Formula; Space group; Functional; Maximum atom-resolved spin moment [μ_B]
Al8 Co3 K1 O17; R3m, No. 160; PBE+U; 0.000